Simulation summary

- an isolated pair of neutral Ca and Nb atoms, lowest electronic state found, head-on collision, by centre-of-mass energy: scalar-relativistic CCSD(T) (remark: not checked against measurements; less sure, as one determinant describes the pair poorly) classical turning point at 1 eV 2.135 angstrom, classical turning point at 3 eV 1.887 angstrom
- an isolated pair of neutral K and Ag atoms, lowest electronic state found, head-on collision, by centre-of-mass energy: scalar-relativistic r2SCAN (remark: not checked against measurements) classical turning point at 1 eV 2.024 angstrom, classical turning point at 3 eV 1.860 angstrom, classical turning point at 10 eV 1.604 angstrom, classical turning point at 30 eV 1.343 angstrom, classical turning point at 100 eV 1.051 angstrom, classical turning point at 300 eV 0.813 angstrom
- isolated system of one neutral lutetium atom and one neutral tungsten atom, collision: head-on, energy: CM frame, electronic state: lowest found: scalar-relativistic Hartree-Fock (remark: not checked against measurements; lacks spin-orbit coupling, which matters here) classical turning point at 3 eV 2.091 angstrom, classical turning point at 10 eV 1.745 angstrom, classical turning point at 30 eV 1.479 angstrom, classical turning point at 100 eV 1.202 angstrom
- isolated system of one neutral phosphorus atom and one neutral thallium atom, collision: head-on, energy: CM frame, electronic state: lowest found: scalar-relativistic MP2 (remark: not checked against measurements; lacks spin-orbit coupling, which matters here) classical turning point at 1 eV 1.911 angstrom, classical turning point at 3 eV 1.784 angstrom, classical turning point at 10 eV 1.583 angstrom, classical turning point at 30 eV 1.349 angstrom, classical turning point at 100 eV 1.074 angstrom
- an isolated pair of neutral Ni and W atoms, lowest electronic state found, head-on collision, by centre-of-mass energy: scalar-relativistic r2SCAN (remark: not checked against measurements; lacks spin-orbit coupling, which matters here) classical turning point at 1 eV 1.706 angstrom, classical turning point at 3 eV 1.627 angstrom, classical turning point at 10 eV 1.472 angstrom, classical turning point at 30 eV 1.284 angstrom, classical turning point at 100 eV 1.057 angstrom
- isolated system of one neutral potassium atom and one neutral strontium atom, collision: head-on, energy: CM frame, electronic state: lowest found: scalar-relativistic r2SCAN (remark: not checked against measurements) classical turning point at 1 eV 2.851 angstrom, classical turning point at 3 eV 2.294 angstrom, classical turning point at 10 eV 1.824 angstrom, classical turning point at 30 eV 1.458 angstrom, classical turning point at 100 eV 1.097 angstrom, classical turning point at 300 eV 0.815 angstrom
- isolated system of one neutral argon atom and one neutral cobalt atom, collision: head-on, energy: CM frame, electronic state: lowest found: scalar-relativistic PBE0 (remark: not checked against measurements) classical turning point at 1000 eV 0.4884 angstrom, classical turning point at 3000 eV 0.3269 angstrom
- isolated system of one neutral potassium atom and one neutral platinum atom, collision: head-on, energy: CM frame, electronic state: lowest found: scalar-relativistic ωB97M-V (remark: not checked against measurements; lacks spin-orbit coupling, which matters here) classical turning point at 1 eV 1.865 angstrom, classical turning point at 3 eV 1.750 angstrom, classical turning point at 10 eV 1.559 angstrom, classical turning point at 30 eV 1.343 angstrom, classical turning point at 100 eV 1.081 angstrom
- isolated system of one neutral iodine atom and one neutral mercury atom, collision: head-on, energy: CM frame, electronic state: lowest found: scalar-relativistic ωB97M-V (remark: not checked against measurements) classical turning point at 1000 eV 0.780 angstrom, classical turning point at 3000 eV 0.573 angstrom
- single gas-phase pair of neutral Sr atoms, collision: head-on, energy: CM frame, electronic state: lowest found: scalar-relativistic r2SCAN (remark: not checked against measurements) classical turning point at 1 eV 2.957 angstrom, classical turning point at 3 eV 2.363 angstrom, classical turning point at 10 eV 1.910 angstrom, classical turning point at 30 eV 1.554 angstrom, classical turning point at 100 eV 1.199 angstrom, classical turning point at 300 eV 0.905 angstrom
- isolated system of one neutral silicon atom and one neutral tin atom, collision: head-on, energy: CM frame, electronic state: lowest found: scalar-relativistic PBE0 (remark: not checked against measurements) classical turning point at 1000 eV 0.549 angstrom, classical turning point at 3000 eV 0.3712 angstrom
- isolated system of one neutral nitrogen atom and one neutral rubidium atom, collision: head-on, energy: CM frame, electronic state: lowest found: scalar-relativistic PBE0 (remark: not checked against measurements) classical turning point at 1000 eV 0.4079 angstrom, classical turning point at 3000 eV 0.260 angstrom
- isolated system of one neutral nickel atom and one neutral zirconium atom, collision: head-on, energy: CM frame, electronic state: lowest found: scalar-relativistic ωB97M-V (remark: not checked against measurements) classical turning point at 1 eV 1.690 angstrom, classical turning point at 3 eV 1.596 angstrom, classical turning point at 10 eV 1.431 angstrom, classical turning point at 30 eV 1.240 angstrom, classical turning point at 100 eV 1.007 angstrom, classical turning point at 300 eV 0.800 angstrom
- isolated system of one neutral zinc atom and one neutral tungsten atom, collision: head-on, energy: CM frame, electronic state: lowest found: scalar-relativistic PBE0 (remark: not checked against measurements) classical turning point at 300 eV 0.872 angstrom, classical turning point at 1000 eV 0.655 angstrom, classical turning point at 3000 eV 0.4804 angstrom
- an isolated pair of neutral Xe and Pt atoms, lowest electronic state found, head-on collision, by centre-of-mass energy: scalar-relativistic LDA (remark: not checked against measurements; lacks spin-orbit coupling, which matters here) classical turning point at 1 eV 1.991 angstrom, classical turning point at 3 eV 1.899 angstrom, classical turning point at 10 eV 1.732 angstrom, classical turning point at 30 eV 1.526 angstrom, classical turning point at 100 eV 1.267 angstrom
- isolated system of one neutral arsenic atom and one neutral antimony atom, collision: head-on, energy: CM frame, electronic state: lowest found: scalar-relativistic ωB97M-V (remark: not checked against measurements) classical turning point at 1000 eV 0.661 angstrom, classical turning point at 3000 eV 0.4683 angstrom